Simulation summary

Calculations on RbNS3 (R3m, rhombohedral) with PBEsol yield a formation energy of -0.04 eV per atom.

Calculations on Zr2InAlC (P4/mmm, tetragonal) with vdW-DF-cx (remark: doubtful: it includes the strain energy of another functional's geometry) yield a formation energy of -0.39 eV per atom.

Calculations on TiPtCuZn (I-4m2, tetragonal) with PBEsol yield a formation energy of -0.51 eV per atom.

With HSE06, we obtain for RbCsO (F-43m, cubic) a formation energy of -0.86 eV per atom.

With optPBE-vdW, we obtain for SrPdSi (P63/mmc) a formation energy of -0.67 eV per atom.

Calculations on MgY2SnN4 (I-42m, tetragonal) with WC (remark: doubtful: it includes the strain energy of another functional's geometry) yield a formation energy of -0.92 eV per atom.

With HSE06, we obtain for VRuPtPd (Pmmm, orthorhombic) a formation energy of -0.30 eV per atom.

With PBEsol, we obtain for MoPt2Ni (P4/mmm) a formation energy of -0.25 eV per atom.

Calculations on MnCoPtAl (F-43m, cubic) with r2SCAN yield a formation energy of -0.73 eV per atom.

With r2SCAN, we obtain for Sc2LiCuO4 (R-3m, rhombohedral) (superlattice with a 1 + 1 repeat) a formation energy of -2.87 eV per atom.

Calculations on HfOsP (P-62m, hexagonal) with TM (remark: doubtful: it includes the strain energy of another functional's geometry) yield a formation energy of -0.97 eV per atom.

With HSE06, we obtain for CdMn2ZrO6 (R3, rhombohedral) a formation energy of -2.16 eV per atom.

With r2SCAN, we obtain for Cs2SI2Cl2Br2 (Fmmm, orthorhombic) a formation energy of -1.10 eV per atom.

Calculations on Al7As4Sb3 (R3m, rhombohedral) with SevenNet-0 (machine-learned potential) yield a formation energy of -0.34 eV per atom.

With r2SCAN, we obtain for RbAgAu2Se2 (C2/m) a formation energy of -0.52 eV per atom.

With r2SCAN+D3(BJ)-ATM, we obtain for BaPtZnAl2 (I4mm) a formation energy of -0.61 eV per atom.

With LDA, we obtain for Hf3CN (R3m, rhombohedral) a formation energy of -1.34 eV per atom.

Calculations on Zr3VRu4 (Im-3m) with PBEsol yield a formation energy of -0.45 eV per atom.

With r2SCAN, we obtain for PtPdSn (C2/m, monoclinic) a formation energy of -0.42 eV per atom.

Calculations on Be2Zn2Se3S (Cm, monoclinic) with r2SCAN+D3(BJ) yield a formation energy of -0.92 eV per atom.

With HSE06, we obtain for Ag3Cd2BiO6 (C2/m, monoclinic) a formation energy of -0.66 eV per atom.

Calculations on Mg3Cd4S5Se2 (R3m, rhombohedral) with PET-OMAD-S (machine-learned potential) yield a formation energy of -0.91 eV per atom.

With HSE06, we obtain for PdSnF6 (R-3m, rhombohedral) (remark: doubtful: it includes the strain energy of another functional's geometry) a formation energy of -1.66 eV per atom.

Calculations on LaZrCu2Sb2 (P-3m1, trigonal) with PBEsol yield a formation energy of -0.63 eV per atom.

With HSE06, we obtain for TiNb3 (P4/mmm, tetragonal) (remark: doubtful: it includes the strain energy of another functional's geometry) a formation energy of 0.07 eV per atom.

With vdW-DF3-opt1, we obtain for Y2SnSe4 (C2/m, monoclinic) (remark: doubtful: it includes the strain energy of another functional's geometry) a formation energy of -1.47 eV per atom.

Calculations on TaCuAl (I4mm, tetragonal) with PBEsol yield a formation energy of -0.19 eV per atom.

Calculations on NiAu2Cu (Pmmm, orthorhombic) with MACE-MPA-0 (machine-learned potential) yield a formation energy of 0.02 eV per atom.

With PET-OMat-S (machine-learned potential), we obtain for K2MnH5 (P4/mmm, tetragonal) (remark: not the ground state) a formation energy of -0.13 eV per atom.

With PET-OMat-S (machine-learned potential), we obtain for Nb4Se3S5 (Cm, monoclinic) (remark: doubtful: it includes the strain energy of another functional's geometry) a formation energy of -0.92 eV per atom.

With AM05, we obtain for GaIn4As5 (Cm, monoclinic) (remark: doubtful: it includes the strain energy of another functional's geometry) a formation energy of -0.23 eV per atom.

Calculations on HfTi2Ru3Fe3Ge3 (Imm2, orthorhombic) with HSE06 yield a formation energy of -0.47 eV per atom.